DFT results

At the PBEsol level, V3Mn3C in Fd-3m shows a G of 125 GPa and an elastic modulus of 323 GPa.
At the r²SCAN level, tetragonal Mn<sub>6</sub>Fe in I4/mmm, No. 139 shows a G of 52 GPa and an elastic modulus of 129 GPa.